## LiGa3 (Pm-3m, No. 221), -2.4% biaxial strain in the (111) plane, other dimensions held
LDA results
lowest optical phonon frequency at Γ (imaginary shown as negative): 101.5 cm⁻¹

## Ni2Sr2O5 (Pbam, No. 55)
PBE+U results
magnetic moment per atom: 0.22 μ_B/atom

## AlWNb (P-6m2, No. 187)
WC results
N(EF): 0.664 states/eV per atom
average electron speed at the Fermi level: 4.586 10⁵ m/s

## Al2Co6C (P4/mmm, No. 123)
GGA-PBE results
electronic DOS in a window of about ±0.2 eV centered on the Fermi energy: 0.962 states/eV per atom
near-EF spin polarization: -71.39 %
maximum spin magnetic moment on a single atom: 1.138 Bohr magnetons

## SnPb5O6, 2D slab
r²SCAN results
electron effective mass m*: 0.48 mₑ

## L10 FePd (P4/mmm)
EAM (force field) results
cell volume per atom: 13.4 Å³ per atom

## IrNiGe (P63/mmc)
r²SCAN results
calculated band gap: 0.00 eV

## GaFe2Mn (I4/mmm, No. 139), +0.75% biaxial strain in the (001) plane
WC results
electronic DOS in a window of about ±0.4 eV centered on the Fermi energy: 0.818 states/eV per atom
maximum spin magnetic moment on a single atom: 2.210 Bohr magnetons

## ordered Ga4Sn0.5Ge0.5O8 (P-1, No. 2)
MACE-MPA-0+D3(BJ) (machine-learned potential) results
lowest optical phonon frequency at Γ (imaginary shown as negative): 100.1 cm⁻¹

## NbTaCrC3 (Amm2, No. 38), spins ferromagnetic
GGA-PBEsol results
cell volume per atom: 10.3 Å³ per atom

## Mg2Zn3O5 (R3m), -2.4% biaxial strain in the (0001) plane, other dimensions held
GGA-PBE results
strain energy per atom: 14.20 meV per atom
mean in-plane stress σ∥ (positive = tensile): -7.760 GPa

## L12 Pt3Pb (Pm-3m)
optB88-vdW results
C44: 61.19 GPa
isotropic Poisson ratio (VRH): 0.381
speed of sound (longitudinal, polycrystalline): 3.587 km s⁻¹
vt (polycrystal): 1.575 km s⁻¹
Debye temperature from elastic wave velocities: 202.5 K

## Cr2CuK3O8 (P-3m1, No. 164), on the lattice of K3NaCr2O8
PBE+U results
remark: doubtful
electron effective mass m*: 3.87 mₑ

## GeHf2O6 (C222)
HSE06@PBE results
calculated band gap: 6.10 eV

## PbTe (P6_3/mmc, No. 194)
LDA results
calculated band gap: 0.99 eV
experiment: PbTe (rock salt, Fm-3m): band gap 0.31 eV (300 K)

## ScB12 (Fm-3m, No. 225), -1.5% biaxial strain in the (110) plane
PET-MAD-S 1.6 (machine-learned potential) results
strain energy per atom: 6.106 meV per atom
mean in-plane stress σ∥ (positive = tensile): -8.672 GPa